* α-cristobalite SiO2(101) surface with 4.9 single silanol groups per nm², band of the Si-O stretch of O bonded to Mg and Si (the higher in wavenumber of 2 such; one mode per cell) at the reacting site before the step Mg-O-H* + HfCl4 → Mg-O-HfCl3* + HCl (earlier: MgCp2 binds at O-H and loses Cp as CpH, then H2O replaces the grafted group's Cp with OH, releasing CpH), 1.6 nm² cell: r2SCAN+rVV10 (remark: not checked against measurements; other bonds also changed, which the equation doesn't show) infrared intensity per cell for polarization perpendicular to the surface 240 km/mol
* gaseous SiH3(NsBu2), name: (di-sec-butylamino)silane (DSBAS): binary-encounter-Bethe (BEB) theory on G0W0 levels//ωB97X-D3(BJ) (remark: not checked against measurements) electron-impact TICS at 70 eV 30.2 Å², electron-impact TICS at 100 eV 29.1 Å², electron-impact TICS at 200 eV 22.8 Å², electron-impact TICS at 500 eV 13.2 Å², electron-impact TICS at 1000 eV 7.93 Å²
* θ-alumina, Si_Al-N_O, charge +1, spin 1/2, on the Al site with 4 O at a mean 1.77 Å and the O site with 3 Al at a mean 1.79 Å, about C1 symmetry, nucleus: O with 3 Al at 1.76 to 1.86 Å, 2.89 Å from the atom with the most spin: HSE06 principal component of A(¹⁷O) with the smallest absolute value 1.02 MHz, ¹⁷O HFC principal value A_ii (second largest in magnitude) 1.05 MHz, ¹⁷O A-tensor eigenvalue of largest magnitude -10.8 MHz, core spin-polarisation contribution to A_iso(¹⁷O) 3.00 MHz
* aqueous reaction of H3PO4 with Si(OH)3–NHSi(OH)3 (a molecular model of silicon nitride) to cleave the Si–N linkage, 3 further explicit waters, etchant at 1 mol/L, associative path: PBE0-D3(BJ)/SMD//B3LYP-D4 (remark: this method missed its lab check) relative free energy ΔG of the adduct IM1 at 25 °C (separated reactants taken as zero) 9.5 kJ/mol, Gibbs free energy change from the separated reactants to the second intermediate, an adduct, at 25 °C 11.8 kJ/mol, TS3 free energy vs. free reactants (H transfer with Si-N bond rupture, 25 °C) 21.8 kJ/mol
* hexagonal La2O3 [P-3m1], Zr on La's site next to interstitial O, charge 0, spin 1/2, about Cs symmetry, nucleus: O with 1 Zr at 2.02 Å, 1 O at 2.12 Å and 2 La at 2.47 Å, part of the defect, 2.12 Å from the atom with the most spin: HSE06 (remark: this charge is never the stable one) principal component of A(¹⁷O) with the smallest absolute value -7.11 MHz, ¹⁷O HFC principal value A_ii (second largest in magnitude) -8.19 MHz, ¹⁷O A-tensor eigenvalue of largest magnitude -225 MHz, core spin-polarisation contribution to A_iso(¹⁷O) 62.5 MHz
* amorphous Ga-Zn oxide (Ga:Zn = 5:1), Ga atom (bonded to 5 O; 3.36 Å from the defect) at an O vacancy holding one H (charge -1; as H on metal; the missing O was bonded to 3 Ga; nearest metals Ga at 1.6 Å, Ga at 2.1 Å, Ga at 2.2 Å, Zn at 3.2 Å and Ga at 3.6 Å): r2SCAN (remark: such values missed their lab check; a learned potential made the glass; metals trap two of the electrons) nuclear quadrupole coupling constant C_Q of ⁷¹Ga 11.4 MHz, quadrupole asymmetry parameter η 0.58
* 3-atom indium cluster adsorbed on the hydrogen-passivated 4H-SiC(0001) surface (one H per outermost Si), unreacted with the surface: PBEsol (remark: the same calculation in r2SCAN+rVV10 missed its lab check) heaped or upright minus flat-lying energy difference -0.03 eV
* Ga adatom on free-standing 1H-MoSe2 monolayer with a Mo monovacancy, where it lands: r2SCAN+rVV10 Bader charge of Ga 1.08 e, Hirshfeld spin moment of Ga 0.07 μB, total spin magnetic moment 3 μB, shortest Ga–Se distance d_min 2.58 angstrom
* clean wurtzite ZnO(10-10), ordered monolayer of the carboxylic acid C19H38O2 (R-COOH → RCOO* + H*, R = octadecyl, H* on a surface anion): BEEF-vdW on rev-vdW-DF2 geometries (remark: this kind of calculation missed its lab check) energetically most favorable coverage on a per-molecule basis (out of 2.98, 3.98 and 4.47) 2.98 molecules/nm²
* overall reaction MoCl4(g) + 10 SiH2Cl2(g) = MoSi2(s) + 8 SiHCl3(g) + 6 H2(g): CCSD(T) with measured sublimation enthalpies and rev-vdW-DF2's formation energy of the solid reaction enthalpy at 298 K -6.07 eV
* short-circuited WN(0001)/ZnO(0001)/WN(0001) capacitor with a wurtzite film and W-terminated electrodes, 8 cation planes thick, NiAs-type WN strained to fit the film, single domain, planes counted from the interface that the polarization points away from: r2SCAN+rVV10 (remark: not checked against measurements; an interface reacted) polar cation–anion offset (out of plane, cation plane no. 7) 0.53 angstrom, polar cation–anion offset (out of plane, cation plane no. 8) 0.44 angstrom
* hexagonal niobium disilicide (NbSi2) [P6222], Re impurity, rich limits set by the pure elements or spontaneous vacancies, ignoring other compounds: PBEsol on r2SCAN geometries (remark: not checked against measurements) equilibrium E_a for interstitial diffusion from the ground-state site, Nb-rich 4.61 eV, equilibrium E_a for interstitial diffusion from the ground-state site, Si-rich 6.58 eV
* ligand redistribution SiF4(g) + BBr3(g) → SiBrF3(g) + BBr2F(g): ωB97M-V//ωB97X-D3(BJ) (remark: not checked against measurements) enthalpy of the singlet transition state relative to the separated reactants at 298 K 106.5 kJ/mol
* SiH adsorbed on Co/Si-terminated CoSi2(110): RPBE//rev-vdW-DF2 (remark: the same calculation in rev-vdW-DF2 missed its lab check) E_f (vs. SiH4(g), H2(g)) -0.63 eV
* CoCl2(10-14) with an extra CoCl2 formula unit, reaction Co(NMe3)2* + 2 Cl* → CoCl2(NMe3)2(g) at the added Co atom (originally bonded to 4 Cl), 1.49 nm² cell: HSE06-D3(BJ)//r2SCAN+rVV10 (remark: not checked against measurements) etch product desorption energy 1.36 eV
* isolated system of one neutral rhenium atom and one neutral iridium atom, lowest electronic state found, relative to the separate atoms: scalar-relativistic ωB97M-V (remark: not checked against measurements) interatomic potential energy U(r) at r = 0.45 Å 7594.6 eV, interatomic potential energy U(r) at r = 0.5 Å 5333.3 eV, interatomic potential energy U(r) at r = 0.6 Å 2695.7 eV, interatomic potential energy U(r) at r = 0.7 Å 1473.4 eV, interatomic potential energy U(r) at r = 0.8 Å 840.2 eV, interatomic potential energy U(r) at r = 0.9 Å 491.9 eV